Ti substituting for Si at the asymmetric 82° grain boundary (-1 3 -2)/(-1 0 1) in C54 TiSi2, lowest arrangement found, 9.93 antisite atoms per nm², with a the shortest axis and c the longest | r²SCAN (remark: not checked against measurements; a lower structure may exist; may depend on the cell's size) | per-antisite average segregation energy relative to a bulk TiSi₂ substitutional site (negative values favour segregation) -1.36 eV